DFT results

Within SevenNet-l3i5 (machine-learned potential), CsRb2TeF [P4/mmm, #123] is found to have a lowest zone-center optical phonon frequency (negative if imaginary) of 12.29 1/cm.
LiCuHfBr6 [R3, #146] (shear strain of +1.5% between the [1-100] and [0001] directions) was studied in optB88-vdW, where its E(ε) − E(0) equals 0.111 meV/atom and its σ_shear equals 0.084 GPa.